DFT results

FeCo3Mn4 (space group Im-3m) by HSE06 hybrid DFT -> electronic density of states near the Fermi level (within about 0.2 eV) 0.527 states/eV per atom, near-EF spin polarization -59.20 %, max. atomic spin moment ms 3.901 Bohr magnetons
Sc₂TiInO (space group P4/mmm), at the lattice parameters of Sc₂TiAlO by HSE06 hybrid DFT -> electronic density of states near the Fermi level (within about 0.2 eV) 0.452 states/eV per atom, near-EF spin polarization 2.73 %, max. atomic spin moment ms 0.808 Bohr magnetons
LaLuZrGa₂ (space group I4̄m2), at 8 GPa by AM05 -> electronic density of states near the Fermi level (within about 0.2 eV) 0.959 states/eV per atom
MoNiGe₂ (space group P4mm), at the lattice parameters of MoNiCu₂ by HSE06 hybrid DFT (remark: doubtful: the average over energy may be far from the value at the Fermi level itself, and can even change the other way) -> electronic density of states near the Fermi level (within about 0.2 eV) 0.386 states/eV per atom
AuRh3 (space group P-6m2) by AM05 -> electronic density of states near the Fermi level (within about 0.2 eV) 1.635 states/eV per atom, average Fermi velocity 2.947 10⁵ m/s
Ga₅N₃P₂ (space group R3m) by GGA-PBEsol -> electronic density of states near the Fermi level (within about 0.2 eV) 0.050 states/eV per atom
SrYRu₂Ge₂ (space group P4mm), at the lattice parameters of SrCaRu₂Ge₂ by r2SCAN meta-GGA -> electronic density of states near the Fermi level (within about 0.2 eV) 0.622 states/eV per atom, orientationally averaged unscreened plasma frequency 2.352 eV, Drude plasma frequency for light polarized in the basal plane 2.451 eV, intraband plasma frequency ωp (E ∥ c) 2.138 eV, orientation-averaged ρλ product 24.60 10⁻¹⁶ Ω m², in-plane ρλ product 22.70 10⁻¹⁶ Ω m²
NiCo₂Si₂ (space group P3m1) by r2SCAN meta-GGA -> electronic density of states near the Fermi level (within about 0.2 eV) 0.699 states/eV per atom, orientationally averaged unscreened plasma frequency 4.358 eV, Drude plasma frequency for light polarized in the basal plane 4.757 eV, intraband plasma frequency ωp (E ∥ c) 3.423 eV, orientation-averaged ρλ product 10.66 10⁻¹⁶ Ω m², in-plane ρλ product 8.864 10⁻¹⁶ Ω m²